First-principles data

Within HSE06 hybrid DFT, Ca$_{2}$CdS$_{2}$Se$_{2}$Zn (Pm) (superlattice period 2 + 2) is found to have a mean distance from Se to its 4 nearest neighbours of 2.704 Å and a mean distance from S to its 4 nearest neighbours of 2.601 Å.
PRuSe (P2$_{1}$/c) was studied in HSE06 hybrid DFT, where its mean distance from Se to its 4 nearest neighbours equals 2.401 Å.